Calculated properties

## rhombohedral FrRhF₆ (space group R3̄, No. 148), Cl incorporated on the F sublattice, site fraction 1/18
PBEsol results
remark: doubtful: the cell isn't fully relaxed
substitutional energy: 1.50 eV

## HfTiB4 (space group I-4m2), (100) surface, 6.4 Å film
SCAN results
electron work function: 4.62 eV

## tetragonal TiRu₃Al₂ (space group P4/mmm, No. 123), neutral antisite Al on the Ru sublattice (next to 8 Al), supercell of 24 atoms
rMS-RPBEl results
density of states within about 0.4 eV of the Fermi energy: 0.416 states/eV per atom

## Cd2HgSe2Te (space group Cm), neutral Te vacancy, 36-atom cell
r2SCAN results
computed largest energy gap near the Fermi level: 0.885 eV
computed electronic gap between occupied and empty levels: 0.885 eV